Simulation summary

crystal  symmetry  method  result
Ca2Ru3O8  C2/m  r2SCAN  energy above hull (E_hull) 35 meV per atom; atomisation energy per atom 5.36 eV/atom; density 5.11 g cm⁻³
CaIn2S4  Cccm  r2SCAN  frequency of the highest phonon mode 376 1/cm; average phonon frequency ⟨ω⟩ 185 1/cm; TD derived from the average phonon frequency 355 K; largest gap in the vibrational density of states (VDOS) 9 1/cm; zero-point energy 34.4 meV per atom; constant-volume specific heat capacity at 298 K 0.404 J g⁻¹ K⁻¹